First-principles data

Task: estimate the TASK result for Mg₂Cd₂SeTe₃ (Pmm2).
Answer: electron band mass 0.22 m_0